Calculated properties

- interstitial oxygen near the interface between amorphous SiO2 and amorphous InGaZnO4 in model 2, interface 2, depth 1.1 Å into a-SiO2, CN(In) = 1 and CN(O) = 1 for charge +1, CN(In) = 3 for charge -2: DFT-r2SCAN (remark: one site in one model; the glass itself may hold the carrier; includes a wider rearrangement of the stack; the defect moves or rebonds away from this site; the same calculation in HSE06 missed its lab check) Fermi level above the amorphous InGaZnO4 VBM at which charge states 0 and -2 have equal formation energy 0.89 eV
- substitutional copper (Cu_Ga) with additional hydrogen near the a-HfO2/a-InGaZnO4 heterointerface, depth in a-InGaZnO4 = 3.1 Å, relative to interface 1: TASK (remark: one site in one model; the glass itself may hold the carrier; not checked against measurements) Fermi level above the amorphous InGaZnO4 VBM at which charge states +1 and 0 have equal formation energy 0.56 eV
- N replacing O near the interface of an amorphous Al2O3 layer on amorphous InGaZnO4, mixed Ga/In/Zn coordination (1/2/1), 2.7 Å inside a-InGaZnO4 from interface 2: DFT-HSE06 (remark: one site in one model; one charge is only metastable; the glass itself may hold the carrier; the defect moves or rebonds away from this site; a nearby site is lower; a lower state of another sort isn't counted; includes a wider rearrangement of the stack; not converged with the cell's size; an unsure charge correction; this method missed its lab check) Fermi level above the amorphous InGaZnO4 VBM at which charge states +4 and +3 have equal formation energy 2.92 eV, CTL (+4/+3) depth below the a-InGaZnO4 CBM -0.30 eV, Fermi level above the amorphous Al2O3 VBM at which charge states +4 and +3 have equal formation energy 2.82 eV, CTL (+4/+3) depth below the a-Al2O3 CBM 2.62 eV